Formula; Symmetry; Case; Functional; Remark; Result
CuH2O6Se2; P2_1/c, monoclinic; lithium atom occupying a copper lattice site, 1 in 4; GGA-PBEsol; not the ground state; "total magnetic moment per cell 2 μ_B; maximum site-projected spin moment 0.469 μ_B"
Li2O6SiTe; R3, rhombohedral; neutral lithium monovacancy (6-fold site), 70-atom cell; r²SCAN; -; "total magnetic moment per cell 1 μ_B; maximum site-projected spin moment 0.092 μ_B"
B3Ga4P7; Cm, monoclinic; neutral phosphorus monovacancy (site 6 of 7), 42-atom cell; DFT-LDA; doubtful: the moment doesn't fit the electron count, so bands are partly filled on this k-mesh; "total magnetic moment per cell 0.849 μ_B; maximum site-projected spin moment 0.095 μ_B"
Nb2WMoSe8; P3m1; Cr substituting for Nb (site 1 of 2), 1 in 8; r2SCAN+rVV10; doubtful: two programs disagree under rVV10; total magnetic moment per cell 6.237 μ_B